First-principles data

| Crystal | Symmetry | Method | Lowest Γ-point phonon frequency excluding acoustic modes (imaginary reported as negative) [1/cm] |
|---|---|---|---|
| HfOSe | F-43m | GGA-PBE | -120.5 |